DFT-r2SCAN predicts that m-phase ZrO<sub>2</sub> (space group P21/c) with 12.5% Ge on the cation sublattice in a clustered, adjacent-site configuration (unstrained Zr<sub>28</sub>Ge<sub>4</sub>O<sub>64</sub> supercell) (remark: the monoclinic phase is strongly distorted) has a mean static dielectric constant at fixed strain of 20.7, a lowest principal static κ at fixed strain of 17.3, an intermediate principal component of the static permittivity tensor (clamped) of 21.2 and a largest principal low-frequency dielectric constant, clamped (fixed strain) of 23.6.

PBEsol on HSE06 geometries predicts that a F dopant on an O site next to a Ge dopant on a Si site in quartz (silica) (#154) (charge 0, spin 1/2, about C1 symmetry, nucleus: Si with 4 O at 1.61 to 1.62 Å, 2.98 Å from the atom with the most spin) (remark: the isotropic part lacks core polarization) has an isotropic HFCC of ²⁹Si of 3.57 MHz and a ²⁹Si dipolar hyperfine coupling T (A∥ = a<sub>iso</sub> + 2T) of 0.50 MHz.

B2GP-PLYP-D3(BJ)//ωB97X-D3(BJ) predicts that gaseous SnH3(NHMe) (name: trihydrido(methylamido)tin) (remark: not checked against measurements) has an ionisation energy (vertical) of 8.67 eV and an adiabatic ionization energy (AIE) of 7.95 eV.

HISS gives near-interface regular oxygen atom, a-HfO<sub>2</sub> on a-InGaZnO<sub>4</sub> (2.0 Å into the amorphous InGaZnO4 from interface 2, total charge +1, reaction: O-H → H on another O, sought towards the channel's middle) (remark: one path at one site in one model; may include a change elsewhere in the stack; more than one step, with one saddle converged; not checked against measurements) a ΔE‡ (forward) of 1.09 eV and a reverse activation energy of 1.69 eV.